Calculated properties

transition-state theory with Eckart tunneling on ωB97M-V//ωB97X-D3(BJ) run on gas-phase reaction Sn(N(CH3)2)4 + Si2H6 → SnH(N(CH3)2)3 + CH3N(CH3)SiH2SiH3 (remark: not checked against measurements) finished: base-10 logarithm of the high-pressure-limit probability of reaction per collision at 100 °C = -10.7, base-10 logarithm of the high-pressure-limit probability of reaction per collision at 200 °C = -9.7, base-10 logarithm of the high-pressure-limit probability of reaction per collision at 300 °C = -9.0, base-10 logarithm of the high-pressure-limit probability of reaction per collision at 400 °C = -8.4
transition-state theory with Eckart tunneling on ωB97M-V//ωB97X-D3(BJ) (ωB97X-V for some structures) run on homogeneous gas-phase silylation step WOF4 + SiH2Cl2 → WO(SiHCl2)F3 + HF (remark: not checked against measurements) finished: base-10 logarithm of the high-pressure-limit probability of reaction per collision at 100 °C = -33.4, base-10 logarithm of the high-pressure-limit probability of reaction per collision at 200 °C = -27.4, base-10 logarithm of the high-pressure-limit probability of reaction per collision at 300 °C = -23.5, base-10 logarithm of the high-pressure-limit probability of reaction per collision at 400 °C = -20.7